{"compound": "polar orthorhombic (Pca21) ZrO2 with Cr on 6.25% of the cation sites and compensating vacancies on 1.56% of the O sites", "system": "stress-free, one quasi-random Zr30Cr2O63 cell", "method": "DFT (LDA)", "mean static dielectric constant at fixed strain": 24.4, "κ along the long axis a (static, fixed strain)": 20.9, "static dielectric constant along b at fixed strain": 26.0, "εc at fixed strain (static, polar axis)": 26.3}
{"compound": "previously bare (111) facet of bixbyite-phase Y2O3 on which O atoms at an areal density of 4.6 nm⁻² have each been replaced with 2 Cl", "system": "A = 1.94 nm² per surface cell", "method": "r2SCAN+rVV10", "remark": "a rebuilt layer, which a real surface needn't reach", "pre-modification mean Bader charge of surface Y that becomes bonded to 3 added Cl [e]": 2.19, "mean atoms-in-molecules (AIM) Bader charge after the modification for surface Y having 3 added Cl in its coordination shell [e]": 2.18, "average backbond length to O before the modification for surface Y bound to 3 of the added Cl (intact backbonds only) [Å]": 2.266, "mean Y–O back-bond length after modification, intact back bonds of surface Y bonded to 3 added Cl [Å]": 2.240}
{"compound": "interstitial H in amorphous Ga-Zn oxide (Ga:Zn = 1:2)", "system": "mean over sites", "method": "DD-PBE0", "remark": "a learned potential made the glass; not checked against measurements; some of its traps are shallow in r2SCAN, and may ionise in a larger cell", "energy change from the hydride to a hydroxyl with two neighboring trapped electrons at charge -1 [eV]": -0.05}
{"compound": "disilicon dinitride oxide", "space_group": "Cmc2_1", "system": "V_N defect, charge -2, spin 1/2, about C1 symmetry, nucleus: Si with 1 O at 1.68 Å, 2 N at 1.78 to 1.82 Å and 1 Si at 2.36 Å, 2.36 Å from the atom with the most spin", "method": "PBEsol on HSE06 geometries", "remark": "the isotropic part lacks core polarization", "isotropic hyperfine constant a(²⁹Si) [MHz]": -27.6, "²⁹Si anisotropic hyperfine parameter b (with A∥ = a + 2b) [MHz]": -8.17}
{"compound": "scission of surface-bound CNH into surface-bound NH and a carbon adatom on Ru(10-11)", "method": "harmonic transition-state theory on RPBE//rev-vdW-DF2", "log₁₀ of the forward rate constant kf (s⁻¹) at 200 °C": 3.6, "log₁₀ of the forward rate constant kf (s⁻¹) at 300 °C": 5.2, "log₁₀ of the forward rate constant kf (s⁻¹) at 400 °C": 6.4, "log10 of the backward rate constant in site⁻¹ s⁻¹ at 300 °C and unit coverages": -4.1}
{"compound": "H/Si0.5Ge0.5(100)-(2×1) with two H per dimer, one on each atom", "system": "N atom (in C6H18HfN3; bonded to 2 C and Hf; one of 3 alike) of the adsorbed product of the step Si-H* + Hf(NMe2)4 → Si-Hf(NMe2)3* + HNMe2, coverage = 0.82/nm2", "method": "r2SCAN on r2SCAN+rVV10 geometries", "remark": "one random arrangement of the alloy; the product may have lower forms", "Bader effective charge of nitrogen in the ground state [e]": -1.31, "net Bader charge of the core-ionized nitrogen atom, core-hole charge included [e]": -1.20, "Bader electron gain ΔN of the adsorbate in response to core ionization (overestimates the transferred charge)": 0.20, "spread of initial-state N 1s binding-energy shifts over like sites (maximum minus minimum) [eV]": 0.08}
{"compound": "CNH2 adsorbed on Si/Ti-terminated Ti5Si3(0001)", "method": "rev-vdW-DF2", "remark": "the program warned about an electronic state", "q_ads (Bader) [e]": -1.07, "work function change upon adsorption at one adsorbate per 1.44 nm² [eV]": -0.39, "harmonic ν_max of the adsorbate [cm^-1]": 3416}
{"compound": "[RuF(OH)5]2- in aqueous media", "system": "octahedral, S = 1", "method": "ωB97M-V/SMD//B3LYP-D4 with no outer waters", "remark": "a species may have a lower form", "ε_HOMO [eV]": -8.614, "LUMO energy (may be a diffuse state) [eV]": 0.031, "ΔE_solv (continuum model) [kJ/mol]": -947.4, "dipole moment relative to the centre of mass [D]": 4.53}